DFT results

| Compound | Case | Functional | Remark | Increase in resistance-area product over the clean boundary [fΩ m²] | Resistance–area product (RA) [fΩ m²] | Average reflection probability R [%] | Landauer–Büttiker conductance per unit area [×10¹⁵ S/m²] |
|---|---|---|---|---|---|---|---|
| C solute at the bcc W Σ13 (431)[-111] STGB | interstitial site, solute coverage 3.91 atoms/nm² | PBEsol + Landauer transport | the same calculation in r2SCAN missed its lab check on pure metals' clean boundaries; the solute changed the boundary's structure; the functionals differ widely on the added resistance; may not be converged | 0.060 | 1.38 | 55.6 | 0.4026 |